First-principles data

## oxygen vacancy with 2 incorporated hydrogen atoms near the interface of amorphous HfO2 on amorphous SiO2, a-HfO2 side of interface 1, d = 0.3 Å
HISS results
remark: one site in one model; a metastable level in HSE06; the glass itself may hold the carrier; the same calculation in HSE06 missed its lab check
0/-1 CTL referenced to the VBM of amorphous HfO2: 5.57 eV

## Cu2O(100) with 5.6 bridging OH/nm² (model of native copper oxide), reaction O-H* + Hf(NMe2)4 → O-Hf(NMe2)3* + HNMe2 (Hf(NMe2)4 = tetrakis(dimethylamido)hafnium) at a full inhibitor layer of bis(dimethylamino)dimethylsilane (bound by SiMe2(NMe2)2 + H* → SiC4H12N* + C2H7N; 1.4 per nm²), 10 Pa gas pressure, 1.43 nm² cell
transition-state theory on optB88-vdW//r²SCAN+rVV10 results
remark: not checked against measurements; an unconfirmed saddle; with estimated vibrations
Arrhenius activation energy of the reaction from the adsorbed state at 250 °C: 0.63 eV
log10 of the surface reaction rate constant relative to the adsorbed state, k in s⁻¹, T = 250 °C: 3.8
log10 of the reverse rate constant in s⁻¹ at 250 °C: 2.7
log10 of the reactive sticking coefficient at 250 °C: -5.5